a free-standing (111) film of 2 cation layers cut from polar orthorhombic (Pca21) ZrO2, polar axis c, with 1 × (F⁻ added on the positive face and O replaced by F on the negative face) per 46 Å² cell
functional: r2SCAN+rVV10
remark: not checked against measurements
mean bond length of F bound to 1 cation (at the polarization's positive face): 1.93 Å
mean Bader charge of F bound to 1 cation (at the polarization's positive face): -0.71 e
mean bond distance from O to its 2 nearest-neighbor cations at the surface the polarization points toward: 1.98 angstrom
mean Bader charge of 2-coordinate oxygen at the positively polarised face: -1.24 e
mean bond distance from O to its 3 nearest-neighbor cations at the surface the polarization points toward: 2.17 angstrom
mean Bader charge of 3-coordinate oxygen at the positively polarised face: -1.33 e